Compound & Space group & Case & Functional & Mean bond length d_Si–As from the defect Si to its 4 nearest As atoms (64-atom host supercell, 1×1×1 k-mesh) [angstrom] \\
\hline
B3 aluminum arsenide & - & silicon-for-aluminum substitution next to an aluminum-site vacancy, Cs-symmetric defect, net charge -2 & HSE06 at r2SCAN's lattice & 2.400 \\
CuAu-I ordered In0.5Ga0.5As & - & silicon-for-gallium substitution next to a zinc-for-gallium substitution, alternating In and Ga (001) layers (actual alloy largely disordered), q = 0, point group Cs & PBEsol at r2SCAN's lattice & 2.415 \\
zinc-blende gallium(III) arsenide & F-43m, cubic & silicon-for-gallium substitution next to a zinc-for-gallium substitution, Cs-symmetric defect, net charge 0 & PBEsol at r2SCAN's lattice & 2.401 \\